Calculated properties

We ran ωB97M-V/SMD//B3LYP-D4 on the first intermediate on the reaction path for Sc–N cleavage by HF2⁻(aq) in ScN modeled as the Sc(OH)F(H2O)-NHSc(OH)2(H2O) cluster (3 further explicit waters, etchant at 1 mol/L, a path on which the metal first binds the new group; at this point: with the bond whole and a new group other than water on the metal) and found that its Sc(central)–N(leaving) Wiberg index is 0.38, its IAO charge on the central Sc atom is 1.39 e and its IAO charge q(N) of the leaving atom is -1.03 e.
When gaseous CrF3 (name: chromium trifluoride) is calculated with G0W0@ωB97X-D3(BJ)//ωB97X-D3(BJ) (remark: not checked against measurements), the IE of occupied level 1, numbered from the top with degenerate levels merged is 11.8 eV, the IE of occupied level 2, numbered from the top with degenerate levels merged is 12.0 eV, the IE of occupied level 3, numbered from the top with degenerate levels merged is 15.0 eV, the IE of occupied level 4, numbered from the top with degenerate levels merged is 15.6 eV, the IE of occupied level 5, numbered from the top with degenerate levels merged is 15.8 eV and the IE of occupied level 6, numbered from the top with degenerate levels merged is 16.5 eV.
When the surface reaction SiH4(ads) + F(ads) → SiH3(ads) + HF(ads) on Rh(111) bearing 11.9 preadsorbed F per nm² (1.01 nm² cell) is calculated with optB88-vdW//rev-vdW-DF2 (remark: the same calculation in rev-vdW-DF2 missed its lab check on clean surfaces' barriers; it may split as it lands; a lower path, on which other bonds change too, may exist), the barrier height from the separately adsorbed reactants is 0.97 eV.
When the reaction O-Cu(hfac)* + HCOOH → O-Cu(O2CH)* + Hhfac (co-reactant's ligand exchange; following O-H* + Cu(hfac)2 → O-Cu(hfac)* + Hhfac; the grafted Cu is bonded to one O of the surface) on α-cristobalite SiO2(101) with 4.9 Q3 silanols (single Si-OH) per nm² (1.63 nm² cell) is calculated with ωB97M-V//r2SCAN+rVV10 (remark: not checked against measurements), the binding energy before reaction (negative if bound) is -1.20 eV, the reaction energy after desorption of the gaseous product, relative to the separated reactants is 0.89 eV, the E(separated products, best site found) − E(separated reactants) is 0.44 eV, the E_rxn with the gaseous product still adsorbed, relative to the separated reactants is -0.24 eV and the product desorption energy is 1.12 eV.
When an O atom (bonded to 2 In and 2 Zn; 3.39 Å from the defect) at an O vacancy (charge 0; the missing O was bonded to 1 In and 2 Zn; nearest metals In at 1.3 Å, Zn at 1.7 Å, Zn at 2.7 Å, Zn at 2.8 Å and Zn at 3.2 Å) in amorphous 5:1:6 indium-gallium-zinc oxide is calculated with HSE06 on r2SCAN geometries (remark: such values missed their lab check; a learned potential made the glass; includes a lasting rearrangement of the glass), the ¹⁷O C_Q is -3.04 MHz.
We ran transition-state theory on rev-vdW-DF2 with r2SCAN+rVV10's prefactor on a single C adatom on bare WC(0001), ending in W (remark: the same calculation in r2SCAN+rVV10 missed its lab check on barriers) and found that its rate constant k_hop(25 °C) per path, easiest direction is 15 s⁻¹, its rate constant k_hop(100 °C) per path, easiest direction is 3300 s⁻¹, its rate constant k_hop(250 °C) per path, easiest direction is 1.5e+06 s⁻¹ and its rate constant k_hop(400 °C) per path, easiest direction is 4.3e+07 s⁻¹.
When a MoS2 nanosheet one layer thick, carrying 8.6 F adatoms per square nanometre (1.40 nm² cell) is calculated with r2SCAN+rVV10 (remark: a rebuilt layer, which a real surface needn't reach), the initial mean length of the Mo–S back bonds that survive modification, for surface Mo that ends up lifted and bonded to 5 added F is 2.403 Å and the average post-modification Mo–S bond distance over the unbroken backbonds of lifted surface Mo coordinated to 5 added F is 2.480 Å.
When an H atom (neighbours Ga at 1.57 Å (which has 4 O); nearest O at 2.48 and 2.48 Å) at an O vacancy with one H 2.3 Å away (charge 0; as H on metal; the missing O was bonded to 1 In and 2 Ga; the metals nearest to the vacant site are Ga at 1.7 Å, Ga at 2.0 Å, In at 2.2 Å, Zn at 3.1 Å and Ga at 3.2 Å) in amorphous 1:4:1 indium-gallium-zinc oxide is calculated with r2SCAN (remark: a learned potential made the glass; this form is never the stable one in HSE06), the local s spin magnetization inside the PAW sphere is 0.033 electrons.
We ran HSE06 on r2SCAN+rVV10 geometries on Ca-doped layered hexagonal ZnO (25% of cation sites, layers held flat) (clamped to the wurtzite phase's (0001) plane at 0% biaxial strain, one quasi-random Zn36Ca12O48 cell) (remark: not checked against measurements) and found that its anion-aligned VBM shift from the wurtzite film is 0.01 eV and its energy of the lowest unoccupied state measured from the wurtzite film's, with the anions as the common reference is 0.32 eV.
When the elementary step Ir(CH2CHCH2)* + O* → Ir(CH2CHCH)* + OH* on Ir(100) is calculated with rev-vdW-DF2 (remark: this method missed its lab check), the barrier height from the separately adsorbed reactants is 0.77 eV.
We ran PBEsol on r2SCAN geometries on Sn_{i} diffusion in HfC (space group Fm-3m) (remark: not checked against measurements) and found that its E_m (3D) is 3.98 eV, its solution energy at the highest saddle point, relative to bulk Sn is 13.59 eV, its E_int − E_min, with E_int for the true interstitial and E_min for the lowest-energy form, on a host site is 2.45 eV and its E_m for the direct interstitial mechanism, solute never residing on a host site is 1.53 eV.
When an ordered monolayer of the amine C18H39N (R-NH2 → RNH2*, R = octadecyl) on bare rutile TiO2(110) (5.23 molecules per nm², 2 per cell) is calculated with BEEF-vdW on rev-vdW-DF2 geometries (remark: this kind of calculation missed its lab check; sensitive to the slab's thickness; such changes were mostly too negative; not every molecule is bonded to the surface), the work function change upon coating (vacuum level shift, no band bending) is -1.62 eV.
We ran optB86b-vdW on r2SCAN geometries on substitutional rhodium on the carbon site in Mo2C (space group Pbcn) (rich limits set by the pure elements or spontaneous vacancies, ignoring other compounds) (remark: not checked against measurements) and found that its dissolution energy of Rh from bulk Rh (Mo-rich) is 4.28 eV and its dissolution energy of Rh from bulk Rh (C-rich) is 4.84 eV.
When an O atom (bonded to 2 In and 2 Zn; 3.79 Å from the defect) at interstitial H (charge -1; as H on metal; nearest metals Zn at 1.7 Å, Zn at 1.8 Å, Zn at 2.8 Å, Zn at 3.1 Å and In at 3.5 Å) in amorphous oxide of In and Zn in the atomic ratio 1:1 is calculated with LAK on r2SCAN geometries (remark: such values missed their lab check; a learned potential made the glass; usually not the lowest form at this charge), the ¹⁷O C_Q is 2.53 MHz.
We ran r2SCAN on silicon on the carbon site next to substitutional vanadium on the silicon site in 4H-SiC (4H polytype, charge -1, C3v symmetry, atom: the defect's Si, with 3 Si and 1 V as neighbours) and found that its largest wavenumber from the one-atom partial Hessian (rest of the lattice frozen) is 479 1/cm, its Einstein wavenumber along the intermediate principal axis (all other atoms fixed) is 474 1/cm and its lowest vibrational wavenumber from the single-atom partial Hessian (all other atoms frozen) is 473 1/cm.
When an O atom (bonded to 1 In and 3 Zn; 2.62 Å from the defect) at an O vacancy with one H 3.8 Å away (charge -1; as H on metal; the missing O was bonded to 3 In and 1 Zn; the metals nearest to the vacant site are Zn at 1.8 Å, In at 1.8 Å, In at 2.2 Å, Zn at 2.9 Å and In at 3.2 Å) in amorphous oxide of In and Zn in the atomic ratio 2:1 is calculated with LAK on r2SCAN geometries (remark: such values missed their lab check; a learned potential made the glass; it may ionize in a larger cell; metals trap two of the electrons, and in HSE06 such forms are almost never as stable as charge +1; the sign means little, as η is near 1), the ¹⁷O C_Q is -1.91 MHz.
When Ni(CO)4 adspecies on the Al termination of NiAl(100) is calculated with RPBE//rev-vdW-DF2 (remark: the same calculation in rev-vdW-DF2 missed its lab check; some starts fell apart, so it may be short-lived), the ΔE_ads (negative for stable adsorption) is -0.58 eV and the formation energy referenced to solid Ni and gas-phase CH4, H2O and H2 is 7.64 eV.
We ran ωB97X-D3(BJ) on the reactant complex of the gas-phase protolysis RhCl3F3 + HCl → RhCl4F2 + HF (quartet) and found that its r(Rh–F) of the scissile bond is 2.09 Å, its Mayer bond order (MBO) of the Rh–F bond cleaved during the reaction is 0.33, its r(H–Cl) of the scissile bond is 1.77 Å, its Mayer bond order (MBO) of the H–Cl bond cleaved during the reaction is 0.30, its Rh–Cl distance (bond formed in the reaction) is 3.71 Å and its Mayer bond order of the Rh–Cl bond formed in the reaction is 0.04.
We ran PBEsol ΔSCF on r2SCAN+rVV10 geometries on a surface Cu atom (bonded to 9 Cu, and to C of the adsorbate; 0.1 Å above the adsorbate-free surface's top heavy atom; one of 3 alike) beside intact adsorbed ScCp3 on adsorbate-free Cu(111) (coverage 1.14 per nm²) (remark: its lab check passed, but had no case like this; partly dissociated, with a bond stretched by over 18%) and found that its Cu 2p3/2 core-level binding energy relative to E_F (calibrated against one experimental peak) is 932.70 eV and its ΔE_B(Cu 2p3/2) relative to the substrate line is -0.11 eV.
We ran r2SCAN+rVV10 on the reaction GaCl3* + PEt3(g) → GaCl3(PEt3)* at a top Ga atom (originally bonded to 3 O) on bare β-Ga2O3(010) (1.37 nm² cell) (remark: not checked against measurements; a state may be metastable; the surface is metastable, as it has a lower form) and found that its energy change on ligand uptake is -1.25 eV.
When an N atom (in H3N2; bonded to 2 H and N, and to Ge of the surface) of the adsorbed product of the step N2H4 → NHNH2* + H* (N2H4 dissociates at a bond to H) on p(2×2) asymmetric-dimer reconstruction of clean Ge(100) (coverage 0.78 per nm²) is calculated with r2SCAN+rVV10 (remark: the product may have lower forms), the internuclear distance of the nitrogen-hydrogen bond is 1.02 Å, the N–N bond length is 1.45 Å, the adsorbate–substrate bond distance d(N–Ge) is 2.16 Å and the vertical distance above the highest heavy atom of the adsorbate-free surface is 1.3 Å.
We ran r2SCAN+rVV10 on a zero-bias junction of w-Al0.67Sc0.33N(0001) with Ti-terminated TiN(111) on both sides (8 cation planes thick, ordered alloy with zigzag chains of the rarer cation, rock-salt TiN strained to fit the film, abrupt single-domain model, with Sc in place of all the outermost cations at its top interface, polarized toward the top interface) (remark: not checked against measurements; the electrode is strained by up to 5.6%) and found that its out-of-plane polarization at the film center normalized to the bulk value is 103 %.
When an O atom (bonded to 1 Si at 1.61 Å and 1 Zr at 1.97 Å with an angle of 125°; 5.1 Å from the defect's centre; 2.2 Å into the amorphous SiO2 from the SiO2/Hf0.5Zr0.5O2 interface nearest the channel's lower face) at interstitial H (charge -1; 1.8 Å into the amorphous SiO2 from the SiO2/Hf0.5Zr0.5O2 interface nearest the channel's lower face) in a stack of Hf0.5Zr0.5O2/SiO2 on a (001)-oriented silicon substrate is calculated with PBEsol ΔSCF on HSE06 geometries (remark: atoms' shifts narrowly missed their lab check; one small model of the interface), the XPS binding-energy shift of O 1s from the same atom's defect-free value is -0.31 eV, the initial-state component of the O 1s CLS vs. the same atom in the defect-free cell is -0.36 eV and the O 1s ΔBE, final-state part (with defect minus without, same atom) is 0.05 eV.
We ran HSE06 on r2SCAN geometries on a Ga atom (bonded to 4 O at 1.83 to 1.89 Å) in amorphous InGaZnO4 generated with a cooling rate of 3 K/ps (defect-free, quenched sample 6) (remark: such values missed their lab check; a learned potential made the glass) and found that its C_Q (e²qQ/h) of ⁷¹Ga is 13.1 MHz.
We ran ωB97M-V/SMD//B3LYP-D4 with no outer waters on [B(H2PO4)2(OH)(H2O)](aq) (tetrahedral, singlet, ligand bound by 2 phosphoryl O, protonated at phosphoryl O ×4; ligand, in any protonation state: phosphate) and found that its lowest boron–phosphoryl O Wiberg bond order is 0.74, its maximum B–O_phosphoryl Wiberg bond order to the ligand is 0.75, its Wiberg bond index (WBI) between B and the hydroxo ligand is 0.91 and its B–O(water) Wiberg bond order is 0.59.
We ran r2SCAN ΔSCF on r2SCAN+rVV10 geometries on a surface Si atom (bonded to 3 Si, and to Si of the adsorbate; 0.4 Å below the adsorbate-free surface's top heavy atom) beside reacted SiH2(NHtBu)2 (split into C8H21N2Si (on Si) and H (on Si)) on p(2×2) asymmetric-dimer reconstruction of clean Si(100) (coverage 0.42 per nm²) (remark: its lab check passed, but had no case like this; other products may be lower) and found that its E_B(Si 2p3/2) (adsorbate-free surface E_vac = 0, calibrated to one experimental line) is 104.36 eV, its ΔE_B(Si 2p3/2) relative to the substrate line is 0.11 eV, its initial-state term of ΔE_B(Si 2p3/2) relative to the substrate line is 0.01 eV and its Si 2p3/2 core-level shift from the substrate line (final-state part only) is 0.10 eV.
When the 12 non-hydroxyl O atoms (those within 4 Å of the defect) at interstitial H (charge +1; as a hydroxyl; nearest metals Ga at 2.3 Å, Ga at 2.4 Å, Ga at 2.6 Å, Ga at 3.3 Å and Ga at 3.3 Å) in amorphous Ga-Zn oxide (Ga:Zn = 2:1) is calculated with r2SCAN (remark: not checked against measurements; a learned potential made the glass; without the cell's charged background, about 0.2 eV higher per unit of positive charge), the average defect-induced change in the initial-state O 1s binding energy of the same atoms is 0.04 eV.
When B on Ga's site next to O on As's site in zinc-blende GaAs (space group F-43m) (charge 0, spin 1/2, about C3v symmetry, nucleus: Ga with 4 As at 2.46 Å, 7.62 Å from the atom with the most spin, mean of 3 alike) is calculated with r2SCAN on HSE06 geometries (remark: this charge is never the stable one), the net spin within the atom's Voronoi cell is 0.005 electrons.
We ran rev-vdW-DF2//r2SCAN+rVV10 on the reaction O-H* + O-SiH(NMe2)2* → (O)2SiH(NMe2)* + HNMe2 (later ligand exchange; following O-H* + SiH(NMe2)3 → O-SiH(NMe2)2* + HNMe2; the grafted Si is bonded to one O of the surface) on (0001)-oriented α-Al2O3 with a hydroxylated surface, 15.3 bridge-bonded OH per nm² (1.37 nm² cell) (remark: not checked against measurements; other bonds change too) and found that its reaction energy ΔE_r to the isolated products is 0.61 eV.
We ran HSE06 ΔSCF on r2SCAN+rVV10 geometries on a surface Al atom (bonded to 3 N, and to O of the adsorbate; level with the adsorbate-free surface's top heavy atom; Al-N 1.83 to 1.94 Å, Al-adsorbate O 1.90 Å) beside intact adsorbed CoCp(CO)2 on clean AlN(10-10) (coverage 1.08 per nm²) (remark: its lab check passed, but had no case like this) and found that its ΔE_B(Al 2p3/2) relative to the substrate line is 1.40 eV.
We ran r2SCAN on interstitial H near the interface of SiO2 on the polar faces of GaN (1.8 Å into the amorphous SiO2 from interface 1, the Ga face, (0001), of GaN against SiO2, bonded to 1 O at charge +1, bonded to 1 Si at charge -1) (remark: one site in one model; includes a wider rearrangement of the stack; its depth differs with its charge; the same calculation in HSE06 missed its lab check) and found that its energy of the +1/-1 transition level relative to the valence-band edge of GaN is 1.89 eV.
When H_i defect in amorphous In-Al oxide, cation ratio In:Al = 2:1 (mean over sites) is calculated with HSE06 (remark: a learned potential made the glass; not checked against measurements; the RPA puts such levels lower in energy; some of its traps are shallow in r2SCAN, and may ionise in a larger cell), the (-/+) thermodynamic transition level below the conduction band edge is -0.53 eV and the E_c − E(+1/-1), both charge states taken after any downhill hop is -0.53 eV.